DFT results

Compound	Symmetry	Case	Theory	Remark	Substitution energy [eV]
MgCd7Te8	I-42m	In substituting for Cd (site 3 of 3), 1 in 14	DFT (r2SCAN)	-	1.01
La<sub>2</sub>PtCu<sub>3</sub>Al<sub>4</sub>	P-4m2	Si<sub>Al</sub> center (site 2 of 3), site fraction 1/16	SevenNet-0 (machine-learned potential)	-	-0.11
fluorite CaF<sub>2</sub>	-	Zn<sub>Ca</sub> center, site fraction 1/8	DFT (r2SCAN)	-	5.59
PdSe<sub>2</sub>	Pbca	Ru<sub>Pd</sub> center, site fraction 1/8	hybrid DFT (HSE06)	doubtful: it includes the strain energy of another functional's geometry	-1.20